Computed values

Cr-Ni-Cu compound CrNi14Cu (P4/mmm) by DFT (r2SCAN) => field gradient Vzz (Cr) -0.42 ×10²¹ V/m², field gradient's asymmetry (Cr) 0.00, quadrupole coupling size (Cr) 1.52 MHz, highest NQR line (Cr) 0.758 MHz, field gradient Vzz (Cu) 0.02 ×10²¹ V/m²
AcAlSeO6 (P312) by DFT (r2SCAN) => field gradient Vzz (Se) 0.018 ×10²¹ V/m², field gradient's asymmetry (Se) 0.00, field gradient Vzz (O) 14.2 ×10²¹ V/m², field gradient's asymmetry (O) 0.16, quadrupole coupling size (O) 8.77 MHz, highest NQR line (O) 2.62 MHz
CsNaSn2Br6 (cesium sodium tin bromide) (R3) by r2SCAN+rVV10 => field gradient Vzz (Cs) 4.18 ×10²¹ V/m², field gradient's asymmetry (Cs) 0.00, quadrupole coupling size (Cs) 0.347 MHz, highest NQR line (Cs) 0.074 MHz, field gradient Vzz (Na) 0.09 ×10²¹ V/m², field gradient's asymmetry (Na) 0.00
Sc-Hf-Co compound ScHfCo4 (F-43m) by DFT (r2SCAN) => field gradient Vzz (Sc) 0.00 ×10²¹ V/m², field gradient Vzz (Hf) 0.00 ×10²¹ V/m², field gradient Vzz (Co) -4.78 ×10²¹ V/m², field gradient's asymmetry (Co) 0.00, quadrupole coupling size (Co) 48.6 MHz, highest NQR line (Co) 10.4 MHz
Ca-Ag-Sn compound Ca2Ag3Sn4 (Fmmm) by DFT (r2SCAN) => field gradient Vzz (Ca) -0.73 ×10²¹ V/m², field gradient's asymmetry (Ca) 0.84, quadrupole coupling size (Ca) 0.722 MHz, highest NQR line (Ca) 0.143 MHz, field gradient Vzz (Sn) -8.07 ×10²¹ V/m², field gradient's asymmetry (Sn) 0.36
BaCuIn2Ge (I4mm) by DFT (r2SCAN) => field gradient Vzz (Ba) 5.91 ×10²¹ V/m², field gradient's asymmetry (Ba) 0.00, quadrupole coupling size (Ba) 33.7 MHz, highest NQR line (Ba) 16.9 MHz, field gradient Vzz (Cu) -1.70 ×10²¹ V/m², field gradient's asymmetry (Cu) 0.00
Sr2NiPd3Ge4 (strontium nickel palladium germanide) (P-4m2) by DFT (r2SCAN) => field gradient Vzz (Sr) 1.21 ×10²¹ V/m², field gradient's asymmetry (Sr) 0.15, quadrupole coupling size (Sr) 8.91 MHz, highest NQR line (Sr) 1.48 MHz
VPt6Sb (vanadium platinum antimonide) (P4/mmm) by DFT (r2SCAN) => field gradient Vzz (V) -1.15 ×10²¹ V/m², field gradient's asymmetry (V) 0.00, quadrupole coupling size (V) 1.44 MHz, highest NQR line (V) 0.309 MHz, field gradient Vzz (Sb) 1.24 ×10²¹ V/m², field gradient's asymmetry (Sb) 0.00
CsNdZnSe3 (cesium neodymium zinc selenide) (Cmcm) by r2SCAN+rVV10 => field gradient Vzz (Cs) 4.02 ×10²¹ V/m², field gradient's asymmetry (Cs) 0.68, quadrupole coupling size (Cs) 0.334 MHz, highest NQR line (Cs) 0.068 MHz, field gradient Vzz (Zn) -4.22 ×10²¹ V/m², field gradient's asymmetry (Zn) 0.20
Rb2SrCu3F12 (rubidium strontium copper fluoride) (C2/m) by DFT (r2SCAN) => field gradient Vzz (Rb) -1.07 ×10²¹ V/m², field gradient's asymmetry (Rb) 0.40, quadrupole coupling size (Rb) 3.46 MHz, highest NQR line (Rb) 1.78 MHz, field gradient Vzz (Sr) 8.14 ×10²¹ V/m², field gradient's asymmetry (Sr) 0.27
Ba5LaSi6 (barium lanthanum silicide) (Pnma) by DFT (r2SCAN) => field gradient Vzz (La) -8.99 ×10²¹ V/m², field gradient's asymmetry (La) 0.10, quadrupole coupling size (La) 44.8 MHz, highest NQR line (La) 9.59 MHz
Ba2CeCdS5 (barium cerium cadmium sulfide) (Cmc2_1) by r2SCAN+rVV10 => field gradient Vzz (Ce) 9.55 ×10²¹ V/m², field gradient's asymmetry (Ce) 0.09, field gradient Vzz (Cd) 16.7 ×10²¹ V/m², field gradient's asymmetry (Cd) 0.42
Mn2FeF6 (P42/mnm) by r2SCAN+U => field gradient Vzz (Mn) 3.07 ×10²¹ V/m², field gradient's asymmetry (Mn) 0.40, quadrupole coupling size (Mn) 24.5 MHz, highest NQR line (Mn) 7.13 MHz, field gradient Vzz (Fe) 18.1 ×10²¹ V/m², field gradient's asymmetry (Fe) 0.28
MgMnAu2O6 (magnesium manganese gold oxide) (C2/c) by r2SCAN+U => field gradient Vzz (Mg) -0.56 ×10²¹ V/m², field gradient's asymmetry (Mg) 0.48, quadrupole coupling size (Mg) 2.70 MHz, highest NQR line (Mg) 0.778 MHz, field gradient Vzz (Mn) 3.58 ×10²¹ V/m², field gradient's asymmetry (Mn) 0.74
Zr2BiSb2 (P4/mbm) by DFT (r2SCAN) => field gradient Vzz (Zr) 4.89 ×10²¹ V/m², field gradient's asymmetry (Zr) 0.82, quadrupole coupling size (Zr) 20.8 MHz, highest NQR line (Zr) 5.67 MHz, field gradient Vzz (Bi) 77.3 ×10²¹ V/m², field gradient's asymmetry (Bi) 0.00
C21H16FN (P-1) by r2SCAN+rVV10 => field gradient Vzz (N) -7.36 ×10²¹ V/m², field gradient's asymmetry (N) 0.08, quadrupole coupling size (N) 3.64 MHz, highest NQR line (N) 2.80 MHz, field gradient Vzz (F) 27.1 ×10²¹ V/m², field gradient's asymmetry (F) 0.16
Ba2ReO5(OH) (Cm) by DFT (r2SCAN) => field gradient Vzz (Ba) -10.3 ×10²¹ V/m², field gradient's asymmetry (Ba) 0.85, quadrupole coupling size (Ba) 58.5 MHz, highest NQR line (Ba) 32.6 MHz, field gradient Vzz (Re) 43.6 ×10²¹ V/m², field gradient's asymmetry (Re) 0.13
Sr2NiH5 (strontium nickel hydride) (I4mm) by DFT (r2SCAN) => field gradient Vzz (Sr) -3.21 ×10²¹ V/m², field gradient's asymmetry (Sr) 0.26, quadrupole coupling size (Sr) 23.7 MHz, highest NQR line (Sr) 3.93 MHz, field gradient Vzz (Ni) -6.09 ×10²¹ V/m², field gradient's asymmetry (Ni) 0.02
Mg-Ni-Sn compound Mg2Ni2Sn (Immm) by DFT (r2SCAN) => field gradient Vzz (Mg) 0.89 ×10²¹ V/m², field gradient's asymmetry (Mg) 0.74, quadrupole coupling size (Mg) 4.27 MHz, highest NQR line (Mg) 1.18 MHz, field gradient Vzz (Ni) -1.37 ×10²¹ V/m², field gradient's asymmetry (Ni) 0.52
Mg-Zr-Rh-Ga compound Mg2ZrRh4Ga (P4/mmm) by DFT (r2SCAN) => field gradient Vzz (Zr) 0.95 ×10²¹ V/m², field gradient's asymmetry (Zr) 0.00, quadrupole coupling size (Zr) 4.05 MHz, highest NQR line (Zr) 1.22 MHz, field gradient Vzz (Rh) -3.50 ×10²¹ V/m², field gradient's asymmetry (Rh) 0.71
Ca-Y-Zn compound CaY5Zn4 (P4/mmm) by DFT (r2SCAN) => field gradient Vzz (Ca) -0.97 ×10²¹ V/m², field gradient's asymmetry (Ca) 0.00, quadrupole coupling size (Ca) 0.954 MHz, highest NQR line (Ca) 0.204 MHz
TiVMnN (titanium vanadium manganese nitride) (I4mm) by DFT (r2SCAN) => field gradient Vzz (Ti) 1.71 ×10²¹ V/m², field gradient's asymmetry (Ti) 0.00, quadrupole coupling size (Ti) 10.2 MHz, highest NQR line (Ti) 2.19 MHz, field gradient Vzz (V) -1.06 ×10²¹ V/m², field gradient's asymmetry (V) 0.00
Cd1 Cs1 N3 O6 (R3) by DFT (r2SCAN) => field gradient Vzz (Cs) -0.32 ×10²¹ V/m², field gradient's asymmetry (Cs) 0.00, quadrupole coupling size (Cs) 0.027 MHz, highest NQR line (Cs) 0.006 MHz, field gradient Vzz (Cd) -2.79 ×10²¹ V/m², field gradient's asymmetry (Cd) 0.00
Rb2La2USe6 (rubidium lanthanum uranium selenide) (C2/m) by r2SCAN+rVV10 => field gradient Vzz (Rb) -3.54 ×10²¹ V/m², field gradient's asymmetry (Rb) 0.14, quadrupole coupling size (Rb) 11.4 MHz, highest NQR line (Rb) 5.73 MHz, field gradient Vzz (La) 5.74 ×10²¹ V/m², field gradient's asymmetry (La) 0.05